formula	symmetry	case	theory	remark	result	observed
hexagonal KLaO2	P63/mmc	-	HSE06	-	calculated band gap 5.3 eV	-
cubic CmO2	Fm-3m	-0.5% biaxial strain parallel to (111)	PBEsol	-	mean atomic volume 13 Å³ per atom	-
orthorhombic AgSbTe2 (silver antimony telluride)	Cmmm	-	AM05	-	compression modulus 62 GPa	AgSbTe2 (Fm-3m): bulk modulus 45 GPa
monoclinic Li5IrO4	C2/m	-	PBEsol	-	formation energy from the elements -1.6 eV per atom	-
orthorhombic Mn3CuPtNi7	Pmmm	-	BEEF-vdW	-	net magnetization 1.2 μB/atom	-
orthorhombic Ti2VMoS8	Pmm2	-	HSE06	doubtful: it includes the strain energy of another functional's geometry	formation energy from the elements -1.1 eV per atom	-
trigonal Cd3STe2	P3m1	-	PET-OMAD-S (machine-learned potential)	-	elastic stiffness constant C44 11.99 GPa; Voigt-Reuss-Hill Poisson ratio ν_VRH 0.359; longitudinal acoustic velocity (polycrystalline average) 3.347 km s⁻¹; polycrystalline shear wave velocity 1.568 km s⁻¹; Debye temperature derived from elastic moduli 167.4 K	-
cubic NiRhPdGa	F-43m	-	r2SCAN	-	mean atomic volume 13 Å³ per atom	-
tetragonal WRu3CoSi5	P4mm	-	PBEsol	-	elastic stiffness constant C33 441.5 GPa; elastic stiffness constant C44 72.56 GPa; Voigt-Reuss-Hill Poisson ratio ν_VRH 0.351; longitudinal acoustic velocity (polycrystalline average) 6.322 km s⁻¹; polycrystalline shear wave velocity 3.026 km s⁻¹; Debye temperature derived from elastic moduli 439.1 K	-
tetragonal FeGa2	P4/mmm	-	MACE-MPA-0 (machine-learned potential)	not the ground state; without LO-TO splitting	highest-frequency Γ mode without LO–TO splitting 293 cm^-1	-
orthorhombic Ag4MnNiGe2S8	Amm2	-	PET-OMat-S (machine-learned potential)	without LO-TO splitting	highest-frequency Γ mode without LO–TO splitting 333 cm^-1	-
trigonal Ba2I3Br	P-3m1	-	optB86b-vdW	-	hole effective mass mh* harmonically averaged over directions 0.773 m_e	-
tetragonal WO3 (tungsten(VI) oxide)	P-421m	[001] axis strained uniaxially by -2.4%	r2SCAN	doubtful: the cell's symmetry or starting geometry may have kept it from a lower structure	calculated band gap 1.8 eV	unstrained WO3 (P21/c): band gap 2.8 eV (approximate)
rhombohedral ScNb3Co8	R3m	lattice fixed to that of ScZr3Co8	HSE06	-	net magnetization 1.0 μB/atom	-
orthorhombic MgHg2Zn2Te5	C222	-	PET-OMat-S (machine-learned potential)	-	modulus of rigidity (Hill average) 16.20 GPa; polycrystalline Young's modulus (Hill) 42.34 GPa; highest Γ-point phonon frequency of the simulation cell 245.7 cm^-1; E − E(I-4m2 ordering) 0.200 meV atom⁻¹; Voigt-Reuss-Hill Poisson ratio ν_VRH 0.307; longitudinal acoustic velocity (polycrystalline average) 3.130 km s⁻¹	-
monoclinic Ni2Fe2Co2Pd	Cm	R3m atomic arrangement with 25% mixed pairs	PBEsol	-	D(E) averaged from about 0.4 eV below to about 0.4 eV above EF 1.303 states/eV per atom; spin polarisation in the vicinity of the Fermi level -46.30 %; largest local magnetic moment (spin contribution) 2.540 μ_B; total energy with respect to the Pm configuration with 46% unlike-atom pairs 14.72 meV atom⁻¹	-